Computed values

fluorite-type SrCl2 (Fm-3m), neutral Sr vacancy, 24-atom cell, Sr-rich
functional: r2SCAN
E_form: 11.1 eV

B2 YMg, (110) surface plane, d_slab = 13.4 Å
functional: LDA
work function Φ: 3.9 eV

NaCl-type NaI
functional: GW (G0W0 from PBE)
calculated band-gap energy: 5.8 eV
expt.: band gap = 5.89 eV

pyrite-type PdAs2, (001) surface plane, d_slab = 6.1 Å
functional: r2SCAN
ionization potential (IP): 5.1 eV

trigonal ordered Ge0.4375Si0.5625 (P3m1, no. 156), As_Ge (site 3 of 7), As doping level: 14.3%
functional: GFN1-xTB (tight binding)
calculated occupied-unoccupied gap: 0.000 eV

monoclinic ordered Mg0.25Cd0.75O (Cm, no. 8), (010) surface plane, d_slab = 5.3 Å
functional: PBE
surface formation energy: 0.8 J/m2

rhombohedral ZnMnTe2 (R3m, no. 160), (11-20) surface plane, d_slab = 6.5 Å
functional: PBEsol
remark: not the ground state
ionization potential (IP): 4.6 eV

AlScO3 perovskite (Pnma, no. 62), (001) surface plane, d_slab = 9.9 Å
functional: HSE06
ionization potential (IP): 7.4 eV

hexagonal ZrHf5N6 (P-6m2, no. 187), W_Hf (site 3 of 3), W doping level: 6.67%
functional: PBE
unit cell dimension a: 3.143 Å
c lattice constant: 16.42 Å
mean distance between the dopant and its 6 nearest neighbours: 2.230 Å
relative change in mean atomic volume: -0.947 %

orthorhombic perovskite RuSrO3, (001) surface plane, d_slab = 8.3 Å
functional: PBE
surface formation energy: 1.1 J/m2

Ti2CoCu (P21/m), (010) surface, 6.0 Å film
functional: PBEsol
density of states within about 0.2 eV of the Fermi energy: 0.841 states/eV per atom

LiScS2 (R-3m), (11-20) surface, 7.4 Å film
functional: PBE
ionization potential (IP): 5.5 eV